{"formula": "Fe2CoNiPd4P4", "sg": "I-42m", "xc": "HSE06", "polycrystalline P-wave velocity [km s⁻¹]": 5.937, "v_t (polycrystal) [km s⁻¹]": 2.996, "Debye temperature Θ_D from the average sound velocity [K]": 433.4}
{"formula": "TaNb6Ag", "sg": "Pm-3, #200", "xc": "PBEsol", "polycrystalline P-wave velocity [km s⁻¹]": 5.116, "v_t (polycrystal) [km s⁻¹]": 2.391, "Debye temperature Θ_D from the average sound velocity [K]": 307.8}
{"formula": "Cu4SnPbTe6", "sg": "Cm, #8", "xc": "PBEsol", "polycrystalline P-wave velocity [km s⁻¹]": 3.375, "v_t (polycrystal) [km s⁻¹]": 1.604, "Debye temperature Θ_D from the average sound velocity [K]": 176.0}
{"formula": "PtAlSi", "sg": "F-43m, #216", "xc": "PET-OMAD-S (machine-learned potential)", "polycrystalline P-wave velocity [km s⁻¹]": 4.748, "v_t (polycrystal) [km s⁻¹]": 2.020, "Debye temperature Θ_D from the average sound velocity [K]": 268.6}